First-principles data

We ran HSE06 on TiHf2ScN4 (P2/m) and found that its calculated VBM–CBM gap is 0.00 eV.
We ran r2SCAN on Ta2Mn3Ir (R-3m) and found that its elastic constant C11 is 307 GPa, its elastic constant C12 is 99.8 GPa, its elastic constant C13 is 101 GPa, its elastic constant C33 is 388 GPa, its elastic constant C44 is 131 GPa and its elastic constant C14 is 16.7 GPa.
We ran r2SCAN on Ti4AuC3 (P63/mmc) and found that its volume per atom is 12.0 A^3/atom.
We ran r2SCAN on InAuTi (F-43m) and found that its average volume of titanium atoms by Bader partitioning is 12.1 Å^3, its average volume of gold atoms by Bader partitioning is 28.4 Å^3 and its average volume of indium atoms by Bader partitioning is 21.6 Å^3.
We ran r²SCAN+rVV10 shifted to the HSE06 gap on K3SbS3 (P213) and found that its absorption threshold for vertical transitions at α = 10 μm⁻¹ is 3.66 eV, its linear absorption coefficient (direct transitions, 589 nm) is 0.00 per μm and its theoretical maximum power conversion efficiency of a 0.5 μm thick solar cell from direct absorption is 0.7 %.
We ran r2SCAN on SnAgPd4 (C2/m) and found that its imaginary part of the interband dielectric function at 3 eV is 9.7 and its imaginary part of the interband dielectric function at 5 eV is 5.8.
We ran r2SCAN on SnAl5Ca4Sr (P-6m2) and found that its ρλ product along the least favorable axis is 36.1 ×10⁻¹⁶ Ω m².
When Cs6OTe2 (Fm-3m) is calculated with r²SCAN+rVV10, the calculated minimum direct energy gap is 2.19 eV and the bandgap calculated with spin–orbit coupling (SOC) is 1.98 eV.
When GaAuZn2Te4 (I-42m) is calculated with r²SCAN+rVV10, the ratio of bulk to shear moduli (K/G) is 2.37, the longitudinal wave speed cL is 3.61 km s⁻¹, the shear-wave speed cs is 1.88 km s⁻¹, the Debye-averaged speed of sound is 2.10 km s⁻¹, the characteristic Debye temperature Θ is 204 K and the theoretical minimum κL is 0.44 W/(m·K).
We ran r²SCAN+rVV10 on C2H8CdCl2N4S2 (Pmn21) and found that its n-type DOS effective mass is 1.2 m_0, its CB effective density of states at 300 K is 3.5e+19 cm⁻³, its ΔE to next CB is 0.19 eV, its mh is 2.7 m_0, its hole DOS effective mass is 2.8 m_0 and its effective density of states at the valence band edge at 300 K is 1.2e+20 cm⁻³.
We ran r2SCAN on AlCu3Ti2 (P63/mmc) and found that its rigidity modulus is 74.2 GPa, its elastic modulus is 189 GPa, its Poisson's ratio ν is 0.28, its mass per unit volume is 6.24 g/cm^3, its bulk modulus under hydrostatic loading is 140 GPa and its Ranganathan–Ostoja-Starzewski anisotropy index is 0.05.
We ran r²SCAN+rVV10 on IrNb2Se6 (C2/m) and found that its plasma energy is 1.97 eV, its r.m.s. Fermi speed is 4.17 ×10⁵ m/s, its resistivity–mean free path product (ρλ) is 53.4 ×10⁻¹⁶ Ω m², its minimum plasma frequency is 0.41 eV, its largest principal value of ωp is 3.33 eV and its figure of merit ρλ along the optimal transport axis is 18.7 ×10⁻¹⁶ Ω m².
We ran r²SCAN+rVV10 on Sb2S3 (C2/m) and found that its average volume of antimony atoms by Bader partitioning is 22.5 Å^3 and its average volume of sulfur atoms by Bader partitioning is 29.2 Å^3.
When KCaMoCl6 (P-31c) is calculated with r²SCAN+U+rVV10, the effective density of states at the valence band edge at 300 K is 6.9e+20 cm⁻³, the valence-band separation Ev1 − Ev2 within the VBM spin channel is 0.00 eV and the energy separation between the spin-up and spin-down valence-band maxima is 0.99 eV.
When Ti2Au2Ga (Cmmm) is calculated with r2SCAN, the total DOS at the Fermi energy calculated with SOC is 0.55 per eV per atom.
When AgSc2YO (P4/mmm) is calculated with r2SCAN, the absorption cross section per unit volume of a small sphere in water from 400 to 700 nm is 22 μm²/μm³ and the absorption cross section per unit volume of a small sphere in water from 700 to 1350 nm is 6.7 μm²/μm³.